Computed values

| Compound | Space group | Case | Method | Highest PBEsol+U+V on-site magnetic moment [μ_B] |
|---|---|---|---|---|
| triclinic Co₄O₃(AsO₄)₂ | P1̄ | element: Co | PBEsol+U+V (U and V by linear response) | 2.75 |
| monoclinic Ba₃Cr₂O₈ | C2 | element: Cr | PBEsol+U+V (U and V by linear response) | 0.75 |
| hematite (Fe₂O₃) | - | element: Fe | PBEsol+U+V (U and V by linear response) | 3.83 |
| monoclinic Fe₇Ge₄O₁₆ | P2/m | element: Fe | PBEsol+U+V (U and V by linear response) | 3.98 |
| spinel CoFe2O4 | Fd-3m | element: Fe | PBEsol+U+V (U and V by linear response) | 3.96 |
| tetragonal FeSbO₄ | I4₁md | element: Fe | PBEsol+U+V (U and V by linear response) | 3.93 |
| monoclinic MgCo₄F₁₀ | C2 | element: Co | PBEsol+U+V (U and V by linear response) | 2.64 |
| alpha-FeSO₄ | - | element: Fe | PBEsol+U+V (U and V by linear response) | 3.44 |